When the aqueous conversion of [MoO2(C4H4O6)(OH)(H2O)]⁻ (distorted octahedral, singlet, ligand bound by 1 alcohol O and 1 carboxyl O, protonated at alcohol O and carboxyl O) to [MoO2(C4H4O6)(OH)]⁻ (square pyramidal, singlet, ligand bound by 1 alcohol O and 1 carboxyl O, protonated at alcohol O and carboxyl O) (balanced by liquid water; ligand, in any protonation state: L-tartrate) is calculated with PBE0-D3(BJ)/SMD//B3LYP-D4 with no outer waters (remark: not checked against measurements), the change in standard Gibbs free energy at 25 °C is -11.4 kJ/mol.
We ran optB88-vdW//rev-vdW-DF2 on the reaction O2* → 2 O* on Al-terminated RuAl(100) (remark: the same calculation in rev-vdW-DF2 missed its lab check; it probably has a faster way to split; the saddle is mainly another motion than the bond's breaking) and found that its intrinsic activation energy of the surface step, from the adsorbed reactant is 0.05 eV and its transition-state energy referenced to the vapour-phase reactant is -3.55 eV.
When the isolated neutral Ge–La diatomic system (lowest electronic state found, relative to the separated-atom limit) is calculated with scalar-relativistic LDA (remark: not checked against measurements), the energy relative to the separated atoms at R = 0.7 Å is 835.1 eV, the energy relative to the separated atoms at R = 0.8 Å is 500.2 eV, the energy relative to the separated atoms at R = 0.9 Å is 306.8 eV, the energy relative to the separated atoms at R = 1 Å is 196.4 eV, the energy relative to the separated atoms at R = 1.1 Å is 129.8 eV and the energy relative to the separated atoms at R = 1.2 Å is 86.64 eV.
When SiO* → O* + Si* on Mo(321) is calculated with r2SCAN+rVV10//rev-vdW-DF2 (remark: the same calculation in rev-vdW-DF2 missed its lab check; the barrier may be too low, as DFT didn't follow the whole path), the intrinsic activation energy of the surface step, from the adsorbed reactant is 0.51 eV and the transition-state energy referenced to the vapour-phase reactant is -4.58 eV.
We ran r2SCAN on r2SCAN+rVV10 geometries on a surface Zn atom (bonded to 4 O, and to O of the adsorbate; 1.1 Å below the adsorbate-free surface's top heavy atom) beside reacted acetic acid (split into C2H3O2 (on Zn) and H (on O)) on hydroxylated (0001) surface of wurtzite ZnO with 5.6 bridging OH groups per nm² (adsorbate coverage of 0.92 per nm²) (remark: the slab has an unscreened polarization field; other products may be lower) and found that its ground-state Bader charge of Zn is 1.34 e and its Bader atomic charge q(Zn) in the core-hole final state, hole charge counted is 1.93 e.
We ran r2SCAN on r2SCAN+rVV10 geometries on one H2O molecule in densified vitreous SiO2 (remark: not checked against measurements; the glass is a bond-switching model; in some cells a lower path may be missing) and found that its median permeation barrier over 5 cells (highest point on the lowest-barrier path through the glass, relative to the free gas) is 0.90 eV and its median of E_TS − E_min for diffusion over 5 cells (TS: highest point of the easiest path through the glass, min: lowest-energy site) is 1.14 eV.
We ran ωB97M-V//ωB97X-D3(BJ) on neutral loss of PF3 on electron ionization of gaseous W(CO)4(PF3) (products: W(CO)4⁺ + PF3 + 2 e⁻) (remark: not checked against measurements; far from the other functionals) and found that its thermochemical onset at 0 K is 9.60 eV.
When Al-site Cu at the (111) superlattice intrinsic stacking fault in cubic Al3Sc in Pm-3m (R = 1/3[-1-12]) is calculated with r2SCAN meta-GGA (remark: not checked against measurements), the ΔE_seg (site adjacent to the fault plane, nearest position, negative = segregation favored) is -0.166 eV and the change in fault energy per 1% of sites, estimated for a dilute random solid solution is -4.7 mJ/m².
When dissociative electron ionisation of an isolated Si2H3 molecule into SiHSiH⁺, atomic hydrogen and 2 outgoing electrons (parent molecule: disilenyl radical) is calculated with PBE0-D3(BJ)//ωB97X-D3(BJ) (remark: not checked against measurements), the thermochemical onset at 0 K is 10.15 eV.
We ran scalar-relativistic CCSD(T) on the isolated neutral Kr–In diatomic system (lowest electronic state found, relative to the separated-atom limit) (remark: not checked against measurements) and found that its energy relative to the separated atoms at R = 2.6 Å is 0.798 eV, its energy relative to the separated atoms at R = 2.8 Å is 0.398 eV, its energy relative to the separated atoms at R = 3 Å is 0.185 eV, its energy relative to the separated atoms at R = 3.25 Å is 0.055 eV and its energy relative to the separated atoms at R = 3.5 Å is 0.000 eV.
When the reaction SiIN(CH3)2* → SiN(CH3)2* + I* on Si-terminated TaSi2(10-12) is calculated with rev-vdW-DF2 (remark: this method missed its lab check), the intrinsic activation energy of the surface step, from the adsorbed reactant is 0.51 eV.
When F occupying the oxygen site in underdense a-InGaZnO4 (ρ = 5.24 g cm⁻³) (original O-site coordination: Ga, Zn and In at 1.91, 1.95 and 2.17 Å, respectively) is calculated with HSE06 (relaxed in HSE06) (remark: a learned potential made the glass; not checked against measurements; one site in one model), the ΔE for filling V_O with ½F2 (q = 0 → +1, E_F = E_CBM, negative if favorable) is -4.11 eV and the ΔE for filling V_O with ½F2 (q = +2 → +1, E_F = E_CBM, negative if favorable) is -5.18 eV.
When N substituting for O paired with a H interstitial in ferroelectric orthorhombic HfO2 (charge -2, at a 4-fold site of O, C1 symmetry, local vibrational mode: the highest of 3) is calculated with r2SCAN meta-GGA, the harmonic frequency shift on replacing the defect's hydrogen with deuterium is -442.7 cm⁻¹ and the harmonic H/D frequency ratio with the defect's H replaced by D is 1.399.
We ran r2SCAN-D4/SMD//B3LYP-D4 with no outer waters and a literature proton hydration energy on the reaction [Mn(NO3)(H2O)5]⁺(aq) ⇌ [Mn(NO3)(OH)(H2O)4](aq) + H⁺(aq) (ligand, in any protonation state: nitrate) (remark: the same calculation in ωB97M-V/SMD missed its lab check; the method's mean absolute error on like measurements is 4.0 log units) and found that its acid dissociation constant (pKa) at 25 °C is 10.2.
When W(CO)6 adsorbed on clean (100)-oriented TiN surface (lateral cell area: 1.16 nm²) is calculated with rev-vdW-DF2//r2SCAN+rVV10 (remark: not checked against measurements), the ΔE_ads for the molecularly adsorbed state (negative = stable) is -1.13 eV.
We ran r2SCAN ΔSCF on r2SCAN+rVV10 geometries on an O atom (in C2H4O2; bonded to H and C) of reacted acetic acid (inserted into a surface Si-Si bond) on Si(100)-(2×1), with one H on each dimer atom (coverage 0.85 per nm²) (remark: other products may be lower) and found that its E_B(O 1s) (adsorbate-free surface E_vac = 0, calibrated to one experimental line) is 537.61 eV.
When La_Hf–V_O pair at the 180° (100) DW in polar o-phase HfO2 (Pca2_1) (with the tetragonal pattern reversed and the polar layers in register, charge +1, defect at (0, 0, 0) and (-0.25, -0.25, -0.25) of the non-polar parent's cell, 3-fold O site, one defect per 51 Å² of wall, wall moving with oxygen crossing the cation plane) is calculated with r2SCAN on r2SCAN+rVV10 geometries (remark: not checked against measurements), the clean-wall barrier for an equal wall area is 0.090 eV.
When the isolated neutral O–Ag diatomic system (lowest electronic state found, unrestricted calculation) is calculated with scalar-relativistic r2SCAN, the number of spin-up minus spin-down electrons with the atoms 0.5 Å apart is 1, the number of spin-up minus spin-down electrons with the atoms 0.6 Å apart is 1, the number of spin-up minus spin-down electrons with the atoms 0.7 Å apart is 1, the number of spin-up minus spin-down electrons with the atoms 0.8 Å apart is 1, the number of spin-up minus spin-down electrons with the atoms 0.9 Å apart is 1 and the number of spin-up minus spin-down electrons with the atoms 1 Å apart is 1.
We ran r2SCAN+rVV10 on a shorted capacitor of wurtzite Al0.67Sc0.33N (0001) between Pt(111) electrodes (8 cation planes thick, ordered alloy with zigzag chains of the rarer cation, fcc Pt strained to fit the film, abrupt single-domain model) (remark: the same calculation in HSE06 missed its lab check) and found that its electron injection barrier at the electrode from which the polarization points away is 1.87 eV, its electron Schottky barrier height with polarization pointing toward the interface is 2.22 eV, its φ_Bp at the interface where P points from the electrode into the film is 1.47 eV and its depth of the valence-band maximum below the electrode Fermi level (P toward the interface) is 1.12 eV.
When the gas-phase reaction MoCl5 + NH3 → MoCl4(NH2) + HCl is calculated with r2SCAN-D4//PBE0-D3(BJ) (remark: not checked against measurements; the barrier from the reactants' complex may be much higher), the apparent enthalpy barrier of the single step at 298 K, relative to infinitely separated reactants is 13.5 kJ/mol.
When one CO2 molecule in a-Si:H with 10 at.% H (H12Si108 model) (energetically preferred site in one glass model, centered 2.11 Å from the nearest atom of the unperturbed network, closest approach O–H at 2.26 Å) is calculated with r2SCAN on r2SCAN+rVV10 geometries (remark: not checked against measurements; a learned potential made the glass; for the intact gas, which may also react with the glass), the incorporation energy relative to the isolated gas species (negative if bound) is 0.43 eV.
We ran r2SCAN meta-GGA on an Y vacancy defect paired with a H interstitial in cubic Y2O3 (Y site (6 × O, 2.25–2.33 Å), q = -2) (remark: such values missed their lab check, which had only other elements) and found that its Y 3d BE shift vs. defect-free bulk in the initial-state approximation (single atom 4.0 Å from the defect centre, higher-valued of 2 environments at this distance) is -0.75 eV.
We ran transition-state theory on ωB97M-V//PBE0-D3(BJ) with Lindemann falloff on the gas-phase reaction AlH2(Me-amd) → AlH2(CH3) + CH3NCNCH3 (Me-amd: N,N'-dimethylacetamidinate) (remark: this method missed its lab check on main-group rates; the saddle lies below the separated products; a bond opens before this saddle, over an unknown barrier) and found that its log10 of an upper bound on the rate constant in s⁻¹ at 300 °C, in 100 Pa of N2 is -9.9.
When the reaction SiHN(C(CH3)(NCH3))(CH3)* → Me-amd* + SiH* on Cu(111) (Me-amd: N,N'-dimethylacetamidinate) is calculated with RPBE//rev-vdW-DF2, the intrinsic activation energy of the surface step, from the adsorbed reactant is 0.61 eV.
When Ta–O bond cleavage in TaO(OH)2-OTaO(OH)2 (a cluster model of Ta2O5) by H2O2 in aqueous solution with the reagent's O–O bond left intact (plus 3 explicit H2O, etchant conc. 1 M, route beginning with attachment of the incoming group to the metal) is calculated with ωB97M-V/C-PCM//B3LYP-D4 (remark: this method missed its lab check; in ωB97M-V/SMD it lies below a neighboring minimum, so is no barrier from that side; includes the metal's uptake of water; the metal may hold too few waters; forms with a further bridge, which can be much lower, were left out), the ΔG of TS2 vs. separated reactants (H transfer, 25 °C) is -94.6 kJ/mol.
When gaseous SiCl2Br2 (name: dibromodichlorosilane) is calculated with ωB97X-D3(BJ), the E_ZPE is 0.177 eV, the lowest normal-mode frequency (harmonic) is 107 cm⁻¹ and the highest harmonic vibrational frequency is 629 cm⁻¹.
We ran PBEsol on r2SCAN geometries on Re on Ta's site in amorphous Ru50Ta50 (mean over sites) (remark: not checked against measurements; a learned potential made the glass; only 2 sites gave a value) and found that its substitution energy relative to bulk Re and bulk Ta is 0.58 eV.
We ran ωB97X-D3(BJ) on gaseous Rh(CO)(N2) (name: carbonyl(dinitrogen)rhodium) and found that its E_ZPE is 0.415 eV, its lowest normal-mode frequency (harmonic) is 65 cm⁻¹ and its highest harmonic vibrational frequency is 2454 cm⁻¹.
When monoclinic (P21/c) Hf0.5Zr0.5O2 with Ge on 3.12% of the cation sites and uncompensated vacancies on 1.56% of the O sites (stress-free, one quasi-random Zr16Hf15GeO63 cell) is calculated with r2SCAN+rVV10 (remark: not checked against measurements), the average clamped static dielectric constant is 18.5, the orientationally averaged ε_∞ is 4.79, the smallest principal static relative permittivity, strain-clamped is 15.5, the median principal value of the static relative permittivity tensor, constant strain is 19.4 and the highest principal static k value at fixed strain is 20.7.
We ran HSE06 hybrid DFT on Be on Al's site in InAl7N8 in Cm (an ordered alloy, on the 4b site with 4 N neighbours at a mean 1.89 Å, with the pure elements as reservoirs) (remark: not checked against measurements) and found that its defect formation energy at mid-gap is 2.15 eV, its most stable charge state with the Fermi level at midgap is -1 e, its E_f(q = 0, E_F = E_VBM) is 3.42 eV and its E_f(q = -1, E_F = E_VBM) is 4.42 eV.
We ran r2SCAN+rVV10 on gallium-doped wurtzite AlN (33.3% of cation sites) (no applied stress, one SQS realization with cell contents Al32Ga16N48) and found that its lattice constant a is 3.126 Å and its unit-cell dimension along the c axis is 5.048 Å.
When a N interstitial in α-Al2O3 in R-3c (defect charge +2, electron spin 1/2, point symmetry ~C1) is calculated with DD-PBE0 on HSE06 geometries (remark: a lower, rearranged state exists), the integrated spin density summed over all Al sites is 0.02 electrons, the integrated spin density summed over all N sites is 0.70 electrons and the integrated spin density summed over all O sites is 0.28 electrons.